Computed values

Calculations on B substituting for Si at the coincidence interface of tetragonal MoSi2(110) with TiN(001) (1 solute per 1.06 nm², 6:12 surface unit cell match, twist angle 1.7°, TiN strain 2.7% and -3.8%) with r2SCAN (remark: not checked against measurements; an idealized interface, with no sites tried inside the TiN) yield a segregation energy from a substitutional site in bulk MoSi2 (negative if bound) (most stable site) of -0.91 eV. Calculations on Cl on the Si site at the coincidence interface between the (110) face of tetragonal MoSi2 and two graphene layers (most open Si site substituted, 1 solute/0.71 nm², supercell of 4:13 surface cells, relative rotation 13.9°, strain in graphene 2.1% and 1.8%) with r2SCAN+rVV10 (remark: not checked against measurements; an idealized interface, with no sites tried inside the graphene; the solute relaxes over 1 Å off that site) yield a segregation energy from a substitutional site in bulk MoSi2 (negative if bound) of -3.83 eV. With r2SCAN, we obtain for Al substituting for Mo at the coincidence interface of tetragonal MoSi2(110) with bcc Ta(110) (one solute atom per 1.06 nm², with Ta strained 1.4% and -3.1% to fit a 3:7 surface-cell match at 24.7° rotation) (remark: not checked against measurements; an idealized interface, with no sites tried inside the Ta) a segregation energy from a substitutional site in bulk MoSi2 (negative if bound) (most stable site) of -1.94 eV. Calculations on titanium on Mo sites in the tetragonal MoSi2(110) / Ta-terminated WC-type TaN(0001) coincidence interface (1 solute per 0.71 nm², 4:9 surface unit cell match, twist angle 0.1°, TaN strain 2.8% and 2.5%) with PBEsol (remark: not checked against measurements; an idealized interface, with no sites tried inside the TaN) yield a segregation energy from a substitutional site in bulk MoSi2 (negative if bound) (most stable site) of -0.41 eV.